DFT results

We ran MACE-MPA-0 (machine-learned potential) on WAs₂ (tungsten diarsenide) [P6₃/mmc] and found that its energy of formation is -0.05 eV/atom. When ordered Ta₀.₆Nb₀.₄P [Cm] is calculated with DFT (PBEsol), the energy of formation is -1.05 eV/atom. When ordered Sn₁.₅Ge₁.₅N₄ [P6̄] is calculated with PBE+D3(BJ) (remark: doubtful: it includes the strain energy of another functional's geometry), the energy of formation is 0.18 eV/atom. We ran DFT-LDA on InGa2SbAs2 [P3m1] and found that its energy of formation is -0.19 eV/atom. When Pt₃Ti₃Ge₂Si [C222₁] is calculated with DFT (PBEsol), the energy of formation is -0.94 eV/atom. When SnTiSe [P3m1] is calculated with r2SCAN meta-GGA (remark: doubtful: it includes the strain energy of another functional's geometry), the energy of formation is -0.55 eV/atom. When CuAsBr₄ [C2/m] is calculated with vdW-DF-cx, the energy of formation is -0.64 eV/atom. When Pd₂BaAs₂ [P4/mmm] is calculated with DFT (PBEsol), the energy of formation is -0.78 eV/atom. When ZnGeO2 [Cmc21] is calculated with DFT-LDA (remark: doubtful: it includes the strain energy of another functional's geometry), the energy of formation is -1.42 eV/atom. We ran LAK on TaNbN2 [Cm] (remark: doubtful: it includes the strain energy of another functional's geometry) and found that its energy of formation is -1.20 eV/atom. We ran DFT (PBE) on LaLuO₃ (lanthanum lutetium oxide) [P2₁/m] and found that its energy of formation is -3.51 eV/atom. We ran AM05 on CrHfSb₂ [P3̄m1] (remark: not the ground state; doubtful: it includes the strain energy of another functional's geometry) and found that its energy of formation is -0.17 eV/atom. We ran DFT (PBE) on LaMg₄Ba [F4̄3m] (remark: doubtful: it includes the strain energy of another functional's geometry) and found that its energy of formation is -0.10 eV/atom. When t-hafnium dioxide is calculated with rVV10, the energy of formation is -3.74 eV/atom. In experiments on HfO2 (phase not stated), the formation enthalpy is -273.6 kcal/mol (298.15 K, combustion calorimetry). When Li4GeCO6 [C2] is calculated with DFT (PBEsol), the energy of formation is -1.91 eV/atom. When AlBi₂Pd₃I₂ [I4̄m2] is calculated with DFT-LDA, the energy of formation is -0.46 eV/atom. We ran DFT (PBEsol) on TiIr3O8 [P2/m] (remark: doubtful: it includes the strain energy of another functional's geometry) and found that its energy of formation is -1.41 eV/atom. When moissanite-6H (carborundum) is calculated with PET-OMAD-S (machine-learned potential), the energy of formation is -0.27 eV/atom. Experiment gives it a formation enthalpy of -65.2 kJ/mol (6H, 298 K). We ran DFT (PBEsol) on Sn4GeSi7 [Cm] and found that its energy of formation is 0.16 eV/atom. When LiNiGa2 [Fm-3m] is calculated with MACE-MPA-0 (machine-learned potential), the energy of formation is -0.38 eV/atom. We ran DFT (PBEsol) on CdAg₂GeSe₄ [Aem2] and found that its energy of formation is -0.26 eV/atom. We ran DFT (PBE) on InGa2As3 [Imm2] and found that its energy of formation is -0.30 eV/atom. We ran r2SCAN meta-GGA on CuInSiO4 [I212121] and found that its energy of formation is -1.90 eV/atom. When AlAgNF [P3m1] is calculated with PET-MAD-S 1.6 (machine-learned potential) (remark: doubtful: it includes the strain energy of another functional's geometry), the energy of formation is -0.28 eV/atom. When ordered MoSe₀.₅Te₁.₅ [P3m1] is calculated with r2SCAN meta-GGA (remark: doubtful: it includes the strain energy of another functional's geometry), the energy of formation is -0.38 eV/atom. When WCoGe [P-62m] (spins ferromagnetic) is calculated with DFT (PBEsol) (remark: doubtful: it includes the strain energy of another functional's geometry), the energy of formation is 0.00 eV/atom. When HgPbF₃ [R3c] is calculated with DFT (PBEsol), the energy of formation is -1.62 eV/atom. When ordered Ba₀.₅Sr₀.₅CuO₂ [Amm2] is calculated with revTPSS (remark: doubtful: it includes the strain energy of another functional's geometry), the energy of formation is -1.63 eV/atom. When Sc₂LuLaO₆ [R3] is calculated with MACE-MPA-0 (machine-learned potential), the energy of formation is -3.58 eV/atom. We ran PET-MAD-S 1.6 (machine-learned potential) on Sn₄CdS₂Te₃ [I4mm] and found that its energy of formation is -0.33 eV/atom. When Ta2RuN3 [P-6] is calculated with DFT (PBEsol), the energy of formation is -0.55 eV/atom. When Al₂NiRu [P4/mmm] is calculated with r2SCAN meta-GGA, the energy of formation is -0.75 eV/atom.